Crystal; Symmetry; Theory; Width of the energy window where the principal components of Re ε differ in sign [eV]; CIELAB chroma; CIELAB L*; a* value; CIELAB yellow-blue coordinate b*; Smallest principal value of ħω_p [eV]
SrNiGe; Pnma; DFT-r2SCAN; 0.00; 8; 72; 1; 8; 1.59
HfMoP; P-62m; DFT-r2SCAN; 0.00; 2; 77; -2; 0.00; 2.13
CsAu3; P-62m; DFT-r2SCAN; 1.87; 3; 75; -1; 2; 2.22